{"formula": "(Ca, Ge)-codoped w-GaN with Ca on 16.7% and Ge on 16.7% of cation sites", "case": "stress-free, one quasi-random Ga32Ca8Ge8N48 cell", "xc": "r2SCAN+rVV10", "mean Born effective charge of gallium at right angles to the c axis [e]": 2.69, "average Born effective charge of Ga along the c axis [e]": 2.77, "mean Born effective charge of calcium at right angles to the c axis [e]": 2.18, "average Born effective charge of Ca along the c axis [e]": 2.27, "mean Born effective charge of germanium at right angles to the c axis [e]": 3.12, "average Born effective charge of Ge along the c axis [e]": 3.21}
{"formula": "(Ca, Si)-codoped w-GaN with Ca on 8.33% and Si on 8.33% of cation sites", "case": "(0001) film at +2% biaxial strain, one quasi-random Ga40Ca4Si4N48 cell", "xc": "r2SCAN+rVV10", "mean Born effective charge of gallium at right angles to the c axis [e]": 2.68, "average Born effective charge of Ga along the c axis [e]": 2.78, "mean Born effective charge of calcium at right angles to the c axis [e]": 2.13, "average Born effective charge of Ca along the c axis [e]": 2.30, "mean Born effective charge of silicon at right angles to the c axis [e]": 3.19, "average Born effective charge of Si along the c axis [e]": 3.23}
{"formula": "t-Hf0.5Zr0.5O2:Ga (P42/nmc) with 6.25% Ga on the cation sublattice and 1.56% charge-compensating V_O on the O sublattice", "case": "clamped to the polar phase's (111) plane at 0% biaxial strain, in its own lowest orientation, one quasi-random Hf15Zr15Ga2O63 cell", "xc": "r2SCAN+rVV10", "remark": "the tetragonal cell is distorted, and is tetragonal only on average", "⟨Z*⟩ of Ga [e]": 3.29, "⟨Z*⟩ of Hf [e]": 5.22, "⟨Z*⟩ of Zr [e]": 5.35, "⟨Z*⟩ of O [e]": -2.62}
{"formula": "wurtzite GaN with Be on 8.33% of the cation sites and Zr on 8.33% of the cation sites", "case": "stress-free, one quasi-random Ga40Be4Zr4N48 cell", "xc": "r2SCAN+rVV10", "mean Born effective charge of gallium at right angles to the c axis [e]": 2.65, "average Born effective charge of Ga along the c axis [e]": 2.80, "mean Born effective charge of beryllium at right angles to the c axis [e]": 1.87, "average Born effective charge of Be along the c axis [e]": 2.02, "mean Born effective charge of zirconium at right angles to the c axis [e]": 3.86, "average Born effective charge of Zr along the c axis [e]": 4.29}
{"formula": "wurtzite GaN", "case": "(0001) film at +3% biaxial strain", "xc": "r2SCAN+rVV10", "mean Born effective charge of gallium at right angles to the c axis [e]": 2.68, "average Born effective charge of Ga along the c axis [e]": 2.78, "mean Born effective charge of nitrogen at right angles to the c axis [e]": -2.68, "average Born effective charge of N along the c axis [e]": -2.78}
{"formula": "(Sr, Hf)-codoped w-GaN with Sr on 12.5% and Hf on 12.5% of cation sites", "case": "stress-free, one quasi-random Ga36Sr6Hf6N48 cell", "xc": "r2SCAN+rVV10", "mean Born effective charge of gallium at right angles to the c axis [e]": 2.72, "average Born effective charge of Ga along the c axis [e]": 2.81, "mean Born effective charge of hafnium at right angles to the c axis [e]": 3.48, "average Born effective charge of Hf along the c axis [e]": 3.88, "mean Born effective charge of strontium at right angles to the c axis [e]": 2.30, "average Born effective charge of Sr along the c axis [e]": 2.33}
{"formula": "(Sr, Hf)-codoped w-GaN with Sr on 4.17% and Hf on 4.17% of cation sites", "case": "stress-free, one quasi-random Ga44Sr2Hf2N48 cell", "xc": "r2SCAN+rVV10", "mean Born effective charge of gallium at right angles to the c axis [e]": 2.66, "average Born effective charge of Ga along the c axis [e]": 2.79, "mean Born effective charge of strontium at right angles to the c axis [e]": 2.30, "average Born effective charge of Sr along the c axis [e]": 2.41, "mean Born effective charge of hafnium at right angles to the c axis [e]": 3.49, "average Born effective charge of Hf along the c axis [e]": 4.08}
{"formula": "(Ca, Ta)-codoped w-GaN with Ca on 8.33% and Ta on 4.17% of cation sites", "case": "stress-free, one quasi-random Ga42Ca4Ta2N48 cell", "xc": "r2SCAN+rVV10", "mean Born effective charge of gallium at right angles to the c axis [e]": 2.67, "average Born effective charge of Ga along the c axis [e]": 2.79, "mean Born effective charge of calcium at right angles to the c axis [e]": 2.21, "average Born effective charge of Ca along the c axis [e]": 2.33, "mean Born effective charge of tantalum at right angles to the c axis [e]": 3.58, "average Born effective charge of Ta along the c axis [e]": 4.11}
{"formula": "wurtzite GaN doped with 8.33% Sb on the cation sites", "case": "stress-free, one quasi-random Ga44Sb4N48 cell", "xc": "r2SCAN+rVV10", "mean Born effective charge of gallium at right angles to the c axis [e]": 2.71, "average Born effective charge of Ga along the c axis [e]": 2.84, "mean Born effective charge of antimony at right angles to the c axis [e]": 2.74, "average Born effective charge of Sb along the c axis [e]": 3.20, "mean Born effective charge of nitrogen at right angles to the c axis [e]": -2.72, "average Born effective charge of N along the c axis [e]": -2.87}
{"formula": "(Mg, W)-codoped w-GaN with Mg on 25% and W on 8.33% of cation sites", "case": "stress-free, one quasi-random Ga32Mg12W4N48 cell", "xc": "r2SCAN+rVV10", "mean Born effective charge of gallium at right angles to the c axis [e]": 2.71, "average Born effective charge of Ga along the c axis [e]": 2.83, "mean Born effective charge of tungsten at right angles to the c axis [e]": 3.31, "average Born effective charge of W along the c axis [e]": 4.02, "mean Born effective charge of magnesium at right angles to the c axis [e]": 1.92, "average Born effective charge of Mg along the c axis [e]": 2.05}
{"formula": "wurtzite GaN with Mg on 16.7% of the cation sites and Zr on 16.7% of the cation sites", "case": "(0001) film at 0% biaxial strain, one quasi-random Ga32Mg8Zr8N48 cell", "xc": "r2SCAN+rVV10", "mean Born effective charge of gallium at right angles to the c axis [e]": 2.70, "average Born effective charge of Ga along the c axis [e]": 2.80, "mean Born effective charge of magnesium at right angles to the c axis [e]": 1.88, "average Born effective charge of Mg along the c axis [e]": 2.04, "mean Born effective charge of zirconium at right angles to the c axis [e]": 3.85, "average Born effective charge of Zr along the c axis [e]": 4.26}
{"formula": "wurtzite GaN doped with 33.3% Dy on the cation sites", "case": "stress-free, one quasi-random Ga32Dy16N48 cell", "xc": "r2SCAN+rVV10", "mean Born effective charge of gallium at right angles to the c axis [e]": 2.73, "average Born effective charge of Ga along the c axis [e]": 2.80, "mean Born effective charge of dysprosium at right angles to the c axis [e]": 3.10, "average Born effective charge of Dy along the c axis [e]": 3.39, "mean Born effective charge of nitrogen at right angles to the c axis [e]": -2.85, "average Born effective charge of N along the c axis [e]": -2.99}
{"formula": "wurtzite GaN doped with 16.7% Sc on the cation sites", "case": "(0001) film at -1% biaxial strain, one quasi-random Ga40Sc8N48 cell", "xc": "r2SCAN+rVV10", "mean Born effective charge of gallium at right angles to the c axis [e]": 2.65, "average Born effective charge of Ga along the c axis [e]": 2.78, "mean Born effective charge of scandium at right angles to the c axis [e]": 3.03, "average Born effective charge of Sc along the c axis [e]": 3.24, "mean Born effective charge of nitrogen at right angles to the c axis [e]": -2.72, "average Born effective charge of N along the c axis [e]": -2.85}
{"formula": "vacancy-compensated Ga-doped Pca2₁ Hf0.75Zr0.25O2, Ga on 6.25% of cation sites and vacancies on 1.56% of O sites", "case": "stress-free, one quasi-random Hf23Zr7Ga2O63 cell", "xc": "r2SCAN+rVV10", "⟨Z*⟩ of Ga [e]": 3.49, "⟨Z*⟩ of Hf [e]": 5.19, "⟨Z*⟩ of Zr [e]": 5.27, "⟨Z*⟩ of O [e]": -2.59}
{"formula": "wurtzite GaN doped with 8.33% Y on the cation sites", "case": "(0001) film at +3% biaxial strain, one quasi-random Ga44Y4N48 cell", "xc": "r2SCAN+rVV10", "mean Born effective charge of gallium at right angles to the c axis [e]": 2.70, "average Born effective charge of Ga along the c axis [e]": 2.79, "mean Born effective charge of yttrium at right angles to the c axis [e]": 3.14, "average Born effective charge of Y along the c axis [e]": 3.61, "mean Born effective charge of nitrogen at right angles to the c axis [e]": -2.74, "average Born effective charge of N along the c axis [e]": -2.86}
{"formula": "monoclinic (P21/c) Hf0.5Zr0.5O2 with Ga on 12.5% of the cation sites and compensating vacancies on 3.12% of the O sites", "case": "clamped to the polar phase's (111) plane at 0% biaxial strain, in its own lowest orientation, one quasi-random Hf14Zr14Ga4O62 cell", "xc": "r2SCAN+rVV10", "remark": "the monoclinic phase is strongly distorted", "⟨Z*⟩ of Ga [e]": 3.47, "⟨Z*⟩ of Hf [e]": 5.14, "⟨Z*⟩ of Zr [e]": 5.21, "⟨Z*⟩ of O [e]": -2.56}